With r2SCAN+rVV10 on rescaled rev-vdW-DF2 geometries, we obtain for a single As_Si defect 3.1 Å beneath the Si-terminated PtSi(011) surface (cell edges b₀ < a₀ < c₀) (remark: the same calculation in rev-vdW-DF2 missed its lab check on pure metals) a substitution energy E_sub with AsH3 gas minus 3/2 H2 as the As reservoir and solid Si as the Si reservoir of 0.76 eV and a segregation energy relative to the equivalent site 5.1 Å below the surface (negative if this site is favored) of 0.15 eV.

Calculations on interstitial H in amorphous In-Ga-Zn-O with an In:Ga:Zn atomic ratio of 10:1:1 (sample-averaged) with HSE06 + transition-state theory with r2SCAN prefactors (remark: a learned potential made the glass; the activation energy is too high, to judge by measurements) yield a log10 of the defect diffusion coefficient in cm²/s for charge state +1 at 100 °C of -20.3, a log10 of the defect diffusion coefficient in cm²/s for charge state +1 at 200 °C of -16.2, a log10 of the defect diffusion coefficient in cm²/s for charge state +1 at 300 °C of -13.5 and a log10 of the defect diffusion coefficient in cm²/s for charge state +1 at 400 °C of -11.7.

Calculations on cyclo[CH2CH2CH2CH2CH2] adsorbed on Si-terminated C49-TiSi2(021) (axes a < c < b) with rev-vdW-DF2 (remark: this method missed its lab check) yield a surface binding energy of the adsorbate, Eb (negative if bound) of -0.38 eV and a ΔEf [CH4(g)/H2(g) reference] of 3.07 eV.

With HSE06 on r2SCAN geometries, we obtain for Si migration by the vacancy mechanism in Ti2AlN (space group P63/mmc) (on Al's site, paired with a vacancy of Al) (remark: not checked against measurements; a hybrid on so coarse a k-mesh is unreliable in a metal; activation energies built on it missed their lab check) a migration barrier within the (001) plane of 0.80 eV.